r2SCAN predicts that LiBa₁₆Ag₇Sc₈O₃₂ [No. 139] has a volume per atom of 18 Å³/atom.
the study of doping limits (r2SCAN+rVV10, against HSE06's band edges) gives Ag₂HgGeSe₄ [No. 82] a p-type Fermi-level pinning energy above the valence-band maximum of 0.27 eV and an n-type pinning energy below the CBM of -0.074 eV.